DFT results

Crystal	Symmetry	Functional	Remark	Energy of mixing from Mo4Co3 and Nb4Co3 in the P6/mmm structure [meV/atom]
Nb₃MoCo₃	P6mm	SOGGA	doubtful	-38.12